DFT results

HISS predicts that Se_O in monoclinic HfO₂ in P2₁/c (O site surrounded by 3 Hf atoms averaging 2.08 Å away, m_tot(q = 0) = 0 μB, m_tot(q = -1) = 1 μB) (remark: the host also self-traps holes; such values missed their lab check) has a vertical emission energy if radiative (hole capture at charge -1) of 5.26 eV.

HISS gives Be_C in 4H-SiC (quasi-cubic (k) C site, total magnetic moment 0 μB for q = +2 and 1 μB for q = +1, metastable configuration for q = +1) (remark: it has rearranged away from the named sites; one charge is never the lowest (negative U); such values missed their lab check) a vertical emission energy if radiative (electron capture at charge +2) of 1.38 eV, a vertical photoionization energy (electron release from charge +1) of 2.48 eV, a vertical emission energy if radiative (hole capture at charge +1) of 1.20 eV and a vertical photoionization energy (hole release from charge +2) of 2.30 eV.

HISS gives Y_Si in beta-Si₃N₄ (μ_tot(q = +1) = 2 μB, μ_tot(q = 0) = 1 μB) (remark: it has rearranged away from the named sites; such values missed their lab check) a vertical emission energy if radiative (electron capture at charge +1) of 4.82 eV and a vertical photoionization energy (hole release from charge +1) of 1.80 eV.

DD-r2SCAN gives Se_O in low quartz (SiO₂) (spin magnetic moments of 2 and 1 μB in charge states +2 and +1, respectively, metastable in charge state +2) (remark: such values missed their lab check) a vertical emission energy if radiative (electron capture at charge +2) of 6.20 eV and a vertical photoionization energy (hole release from charge +2) of 4.38 eV.

r2SCAN meta-GGA gives a nearest-neighbor Sb_Si–Clᵢ pair in Si (spin magnetic moments of 1 and 0 μB in charge states +1 and 0, respectively, metastable in charge state +1) (remark: it has rearranged away from the named sites; one charge is never the lowest (negative U); the pair isn't bound at some charges; such energies were too low in their lab check) a vertical emission energy if radiative (electron capture at charge +1) of 0.42 eV, a vertical photoionization energy (electron release from charge 0) of 0.69 eV, a vertical emission energy if radiative (hole capture at charge 0) of 0.09 eV and a vertical photoionization energy (hole release from charge +1) of 0.36 eV.

r2SCAN meta-GGA gives N on Al's site in wurtzite AlN in P63mc (net spin 1 μB at charge +1 and 0 μB at charge 0) (remark: such energies were too low in their lab check) a vertical emission energy if radiative (electron capture at charge +1) of 2.29 eV, a vertical photoionization energy (electron release from charge 0) of 4.60 eV, a vertical emission energy if radiative (hole capture at charge 0) of 0.30 eV and a vertical photoionization energy (hole release from charge +1) of 2.62 eV.

DD-r2SCAN gives Y_Hf in HfZrO₄ in Pc (spin magnetic moments of 2 and 1 μB in charge states +1 and 0, respectively, metastable in charge state 0) (remark: the same atoms are lower as another defect; such values missed their lab check) a vertical emission energy if radiative (electron capture at charge +1) of 4.11 eV.

HSE06 hybrid DFT gives Ag_Ga in monoclinic Ga₂O₃ (Ga site surrounded by 6 O atoms averaging 2.00 Å away, m_tot(q = -1) = 1 μB, m_tot(q = -2) = 0 μB) (remark: the host also self-traps holes; such energies were too low in their lab check) a vertical emission energy if radiative (hole capture at charge -2) of 2.12 eV.

DD-r2SCAN predicts that Rhᵢ in GaN (μ_tot(q = +2) = 1 μB, μ_tot(q = +1) = 2 μB) (remark: such values missed their lab check) has a vertical emission energy if radiative (electron capture at charge +2) of 1.26 eV, a vertical photoionization energy (electron release from charge +1) of 2.95 eV, a vertical emission energy if radiative (hole capture at charge +1) of 0.74 eV and a vertical photoionization energy (hole release from charge +2) of 2.43 eV.

r2SCAN meta-GGA gives Tc_Si in zincblende SiGe in F4̄3m (ordered-alloy cell, N↑ − N↓ equivalent to 1 μB with defect charge 0 and 0 μB with defect charge -1) (remark: such energies were too low in their lab check) a vertical emission energy if radiative (electron capture at charge 0) of 0.50 eV, a vertical photoionization energy (electron release from charge -1) of 0.60 eV, a vertical emission energy if radiative (hole capture at charge -1) of 0.17 eV and a vertical photoionization energy (hole release from charge 0) of 0.27 eV.